β-gallium oxide (C2/m, #12), S atom occupying an O lattice site (SO), oxygen site having 3 gallium neighbours, mean distance 1.91 Å, excess of spin-up over spin-down worth 0 μB at charge +2 and 1 μB at charge +1; HISS (remark: a lower electronic state was found; one charge is never the lowest (negative U); from an extrapolated curve; such values missed their lab check); lattice relaxation energy in charge state +1, starting from the relaxed structure of charge state +2 2.91 eV
capacitor at V = 0 (film: wurtzite Al$_{0.67}$Sc$_{0.33}$N (0001), both electrodes: TiN (111) with Ti termination), 8 cation planes thick, ordered alloy with zigzag chains of the rarer cation, rock-salt TiN strained to fit the film, abrupt single-domain model, with Hf in place of all the outermost cations at its top interface, polarized away from the top interface; r2SCAN+rVV10 (remark: not checked against measurements); average out-of-plane polar cation–anion displacement in the bulk 0.50 Å
cubic boron phosphide, K atom occupying a B lattice site (KB); HSE06 (remark: not converged with the cell's size); (+1/0) defect level above the top of the valence band 0.79 eV; (+1/0) defect level below the bottom of the conduction band 1.17 eV; (0/-1) defect level above the top of the valence band 1.13 eV; (0/-1) defect level below the bottom of the conduction band 0.83 eV; (-1/-2) defect level above the top of the valence band 1.65 eV; (-1/-2) defect level below the bottom of the conduction band 0.31 eV
Ge(100)-(2×1), with one H on each dimer atom, etch step (*Ge)2(*GeH)Ge• + Cl2(g) → (*Ge)2(*GeH)GeCl + Cl(g) (the dangling bond taking Cl from Cl2), 1.28 nm² cell; HSE06-D3(BJ)//r2SCAN+rVV10 (remark: this method missed its lab check on barriers; no saddle was found; other bonds change too; semilocal DFT tends to lower or remove radicals' barriers; the barrier from the intact adsorbed state is unknown); overall energy barrier (largest increase from any state to a subsequent one, including desorption) 1.60 eV